Simulation summary

Task: estimate the DFT-HSE06 result for a nearest-neighbor Vac_Si–H_i pair in sinoite (Si2N2O) (remark: v_Si–H_i(-3) may not be converged).
Answer: trap level Et − Ev (3−/2−) 3.42 eV and trap depth Ec − Et (3−/2−) 3.19 eV